Simulation summary

Q: What does GGA-PBE give for orthorhombic SnSiO$_4$(0 1 0) (space group Cmmm) (6.5-Å-thick slab)?
A: The surface energy is 0.9 J/m².

Task: estimate the GGA-PBE result for monoclinic PbSO$_3$(0 1 0) (space group P2$_1$/m) (5.3-Å-thick slab).
Answer: ionization potential 6.1 eV

Q: What does HSE06@PBE give for the (001) surface of scheelite SrWO4 (space group I41/a) (11.8 Å film)?
A: The calculated band gap is 6.3 eV.

Q: What does MS2 give for the (1 1 1) facet of auricupride (AuCu$_3$) (4.3-Å-thick slab)?
A: The calculated band gap is 0.0 eV.
Measurements on bulk AuCu3 (Pm-3m) find a band gap of 0 eV (a metal, no gap).